Calculations on the elementary step MoNCl4* + H* → MoNCl3* + HCl* on β-Mo2N(001) with mixed Mo/N termination with harmonic transition-state theory on rev-vdW-DF2 (remark: this method missed its lab check on barriers; the saddle is only one stage's, and another may be higher; DFT didn't follow the whole path; the saddle is mainly another motion than the bond's breaking) yield a log10 of the forward reaction rate per site in s⁻¹ at unit coverages and 200 °C of -13.2, a log10 of the forward reaction rate per site in s⁻¹ at unit coverages and 300 °C of -8.5, a log10 of the forward reaction rate per site in s⁻¹ at unit coverages and 400 °C of -5.2 and a log10 of the reverse rate coefficient in s⁻¹ per surface site at 300 °C, for unit coverages of the reacting species of -1.3.
Calculations on hexagonal rhenium diboride (Fuchs–Sondheimer p = 0, no grain-boundary scattering, averaged over orientations) with PBEsol + a Boltzmann size-effect model (remark: not checked against measurements; its bulk resistivity comes from a calculation that missed its lab check) yield an electrical resistivity as a 5 nm thin film at 295 K of 22.4 uOhm cm, an electrical resistivity as a 10 nm thin film at 295 K of 15.9 uOhm cm, an electrical resistivity as a 20 nm thin film at 295 K of 12.3 uOhm cm and an electrical resistivity as a 50 nm thin film at 295 K of 10.1 uOhm cm.
With CCSD(T)//ωB97X-D3(BJ), we obtain for the gas-phase DEA channel Rh(allyl) + e⁻ → allyl⁻ + Rh (remark: not checked against measurements; some of this molecule's thresholds have a large triples correction; a ground state's spin is unsure; an atom's spin-orbit lowering may be too small) a thermochemical onset at 0 K of 2.79 eV.
With transition-state theory on r2SCAN+rVV10, we obtain for the reaction [C6H15O3Si]* + Ru(chd)(CO)3 → [C6H15O3Si]Ru(chd)(CO)2* + CO (Ru(chd)(CO)3 = tricarbonyl(1,3-cyclohexadiene)ruthenium) at a full inhibitor layer of trimethoxy(propyl)silane (bound by Si(nPr)(OMe)3 → SiC6H15O3* + ½ H2; 1.9 per nm²) on bare Ru(0001) (1.57 nm² cell, gas at 10 Pa) (remark: not checked against measurements; with estimated vibrations) a base-10 logarithm of the per-site net rate in s⁻¹ at 150 °C, assuming no competing reactions of -19.8, a base-10 logarithm of the per-site net rate in s⁻¹ at 250 °C, assuming no competing reactions of -16.8 and a base-10 logarithm of the per-site net rate in s⁻¹ at 350 °C, assuming no competing reactions of -14.7.
With RPBE ΔSCF on r2SCAN+rVV10 geometries, we obtain for a C atom (in C8H13Pt; bonded to 3 C and Pt) of reacted Pt(MeCp)Me3 (split into C8H13Pt (on W) and CH3 (on W)) on bare (110)-oriented tungsten surface (adsorbate coverage of 0.88 per nm²) (remark: not checked against measurements; other products may be lower) a core-level C 1s binding-energy shift (relative to C bonded to 3 C and Pt in gaseous Pt(MeCp)Me3, after adding the adsorbate-free surface's work function) of -1.26 eV.
Calculations on the gas-phase reaction Si(CH3)3(OC(CH3)(CHC(CH3)(O))) → Hacac + Si(CH2)(CH3)2 (Hacac: acetylacetone (enol)) with ωB97M-V//PBE0-D3(BJ) (remark: not checked against measurements) yield a ΔrH(298 K) of 271.2 kJ/mol.
With LAK on r2SCAN geometries, we obtain for an O atom (bonded to 2 In and 1 Ga at 1.87 to 2.15 Å) in indium gallium oxide (amorphous, 3 In per 1 Ga) (quenched, defect-free, sample ID 3) (remark: such values missed their lab check; a learned potential made the glass) a ¹⁷O quadrupole coupling C_Q (eQV_zz/h) of 5.09 MHz.
With a collision-limit estimate on r2SCAN-D4//PBE0-D3(BJ), we obtain for the gas-phase reaction TiCl3I → TiCl2I + Cl (remark: not checked against measurements) a log10 of an upper bound on the high-pressure rate constant in s⁻¹ at 200 °C of -27.3, a log10 of an upper bound on the high-pressure rate constant in s⁻¹ at 300 °C of -19.5 and a log10 of an upper bound on the high-pressure rate constant in s⁻¹ at 400 °C of -14.1.
Calculations on Ta(Ga) in monoclinic gallium(III) oxide (Ga site (6 × O, 1.94–2.07 Å), q = +2) with r2SCAN meta-GGA yield a ⟨q_Bader⟩ over 4 Ga atoms at 3.4 Å from the defect centre of 1.92 e.
Calculations on the gas-phase reaction AlI3 + H2S → AlI2(SH) + HI with transition-state theory on ωB97M(2)//PBE0-D3(BJ) (remark: not checked against measurements; the saddle lies below the separated products; the barrier from the reactants' complex may be much higher) yield a log10(k′/s⁻¹), with k′ the pseudo-first-order rate constant at 100 Pa co-reactant and 200 °C of 0.3, a log10(k′/s⁻¹), with k′ the pseudo-first-order rate constant at 100 Pa co-reactant and 300 °C of 0.8 and a log10(k′/s⁻¹), with k′ the pseudo-first-order rate constant at 100 Pa co-reactant and 400 °C of 1.2.
With r2SCAN + Boltzmann transport with a constant mean free path, we obtain for PtNbGe [Pnma, no. 62] (relaxed using the r2SCAN functional, b the shortest axis and c the longest) (remark: this method missed its lab check) a Hall carrier concentration nH at 295 K (from the magnitude of the mean RH) of 1.58 ×10²² cm⁻³ and a μH/λ at 295 K (mean free path λ in nm) of 1.94 cm2/V·s.
With ωB97M-V//ωB97X-D3(BJ), we obtain for gaseous OsO3 (name: osmium trioxide) (remark: not checked against measurements) an adiabatic ionization energy of 11.37 eV and an adiabatic electron affinity (AEA) of 2.51 eV.
Calculations on the Ge–Si bond-breaking step in the wet etching of SiGe (modeled by the Ge(SiH3)(OH)2-SiH3 cluster) by aqueous HF with HCl (extra explicit H2O: 3, etchant: 1 mol/L, preassociated, mechanism: associative) with ωB97M-V/C-PCM//B3LYP-D4 (remark: this method missed its lab check; ωB97M-V's barriers for Ge and SiGe are far above those from measured etch rates) yield a maximum Gibbs energy rise from the reactants or any minimum to a later transition state at 25 °C of 157.8 kJ/mol and a log10 of the Eyring rate constant per bond (s⁻¹) at 25 °C and 1 M preassociated etchant of -14.9.
Calculations on P42/nmc tetragonal Hf0.5Zr0.5O2:(V,N), V on 12.5% of cation sites, N on 6.25% of anion sites (zero stress, one Hf14Zr14V4O60N4 special quasirandom structure (SQS)) with r2SCAN+rVV10 (remark: not checked against measurements; the tetragonal cell is distorted, and is tetragonal only on average) yield a shortest axis of the pseudocubic unit cell of 5.044 Å, a bpc (apc ≤ bpc ≤ cpc) of 5.046 Å and a longest edge of the pseudocubic cell of 5.231 Å.
Calculations on the gas-phase dissociative ionization e⁻ + HfCp(OH)3 → HfCp(OH)2 + OH⁺ + 2 e⁻ with ωB97M-V//ωB97X-D3(BJ) (remark: not checked against measurements) yield a thermochemical onset at 0 K of 18.35 eV.
Calculations on the reaction of the OH⁻ anion with InCl2(H2O)–SbH2 (model compound for InSb) that cleaves the In–Sb linkage in water (hydrolysis in 1 M etchant with 3 extra explicit solvent waters) with PBE0-D3(BJ)/SMD//B3LYP-D4 (remark: this method missed its lab check; the metal has fewer neighbors than in many solids, so may react far more easily than its film; the metal may hold too few waters; ωB97M-V's barriers on metals are below measured ones) yield a maximum Gibbs energy rise from the reactants or any minimum to a later transition state at 25 °C of 127.8 kJ/mol and a log10 k (Eyring, per bond, k in s⁻¹, 25 °C, 1 M etchant) of -9.6.
Calculations on Ir2SrB2 [Fddd, no. 70] (r2SCAN-optimized geometry with lattice parameters a < b < c) with r2SCAN+SOC yield a specific Sharvin conductance, (001) plane of 0.108 ×10¹⁵ S/m², a specific Sharvin conductance, (100) plane of 0.154 ×10¹⁵ S/m², a specific Sharvin conductance, (010) plane of 0.227 ×10¹⁵ S/m², a specific Sharvin conductance, (110) plane of 0.179 ×10¹⁵ S/m², a specific Sharvin conductance, (101) plane of 0.160 ×10¹⁵ S/m² and a specific Sharvin conductance, (011) plane of 0.193 ×10¹⁵ S/m².
Calculations on N2 on Si(100)-(2×1) where every dimer carries one OH on one atom and one H on the other, the OH always on the same side of the row (molecular adsorption, coverage 0.85 nm⁻²) with HSE06-D3//r2SCAN+rVV10 (remark: not checked against measurements) yield an E_slab+ads − E_slab − E_ads,free of -0.15 eV.
Calculations on N at the Σ7 symmetric tilt GB with (321) boundary plane and [-111] rotation axis in fcc Ir (one solute per 0.83 nm² of boundary area) with r2SCAN meta-GGA (remark: not checked against measurements) yield a bulk-to-free-surface segregation energy of an interstitial solute in Ir, solute left as cleaved (negative ⇒ segregation favoured) of -3.17 eV.
With r2SCAN meta-GGA, we obtain for the Mg(Si)–Sn(Si) center in alpha-quartz silica [P3_221, no. 154] (net charge -2 e) (remark: such values missed their lab check) an initial-state O 1s core-level binding energy shift relative to the pristine crystal for an atom 1.1 Å from the defect center of -3.25 eV, an initial-state O 1s core-level binding energy shift relative to the pristine crystal for an atom 2.2 Å from the defect center of -3.67 eV, an initial-state O 1s core-level binding energy shift relative to the pristine crystal for an atom 2.6 Å from the defect center of -1.87 eV, an initial-state O 1s core-level binding energy shift relative to the pristine crystal for an atom 2.7 Å from the defect center of -3.86 eV, an oxygen 1s initial-state core-level shift (CLS) in binding energy with respect to the pristine crystal, for the one atom with the lower value among 2 inequivalent types 3.0 Å from the center of the defect of -3.82 eV and an initial-state O 1s core-level shift (CLS, binding-energy scale) from pristine bulk for one atom in the shell 3.0 Å from the defect center, higher in value of the shell's 2 site classes of -1.86 eV.
Calculations on wurtzite GaN containing 33.3 at.% lanthanum relative to total cations ((0001)-oriented film at 0% biaxial strain, single Ga32La16N48 special quasirandom structure) with r2SCAN+rVV10 yield an effective coordination number (ECN) of Ga of 3.9, a mean bond length at Ga sites of 1.981 Å, an effective coordination number (ECN) of La of 4.0, a mean bond length at La sites of 2.376 Å, an effective coordination number (ECN) of N of 3.2 and a mean bond length at N sites of 2.019 Å.
With transition-state theory on HSE06-D3(BJ)//r2SCAN+rVV10, we obtain for the etch step (*Ge)2(*GeH)GeF + HF(g) + H2O(g) → (*Ge)(*GeH)GeF2 + *GeH + H2O(g) (HF breaking the Ge-Ge back bond, with H2O as the proton's relay) on (100) germanium with a 2×1 dimer reconstruction and every dimer atom singly H-terminated (1.28 nm² slab model) (remark: r2SCAN+rVV10 missed its lab check on barriers) a log base 10 of the per-second reaction rate constant of the adsorbed species at 25 °C of -16.3, a log base 10 of the per-second reaction rate constant of the adsorbed species at 250 °C of -3.8 and a log base 10 of the per-second reaction rate constant of the adsorbed species at 600 °C of 2.8.
With r2SCAN meta-GGA, we obtain for tetragonal (P42/nmc) HfO2 with Ce on 37.5% of the cation sites (stress-free, one quasi-random Hf20Ce12O64 cell) (remark: the same calculation in r2SCAN+rVV10 missed its lab check; the polar phase is strongly distorted; the tetragonal cell is distorted, and is tetragonal only on average) a relative energy (polar Pca2_1 phase = 0) of -10.0 meV per formula unit.
Calculations on hexagonal Pd2Ge [P-62m] (r2SCAN structure) with r2SCAN+SOC yield a Fermi velocity averaged over the Fermi surface of 8.24 ×10⁵ m/s.